DFT results

We ran r2SCAN meta-GGA on a Zn atom (bonded to 5 O at 1.94 to 2.37 Å) in a-InGaZnO$_{4}$ obtained at a quenching rate of 270 K ps⁻¹ (melt-quench model no. 4, without defects) (remark: such values missed their lab check; a learned potential made the glass) and found that its ⁶⁷Zn C_Q is 34.1 MHz and its η$_{Q}$ is 0.17.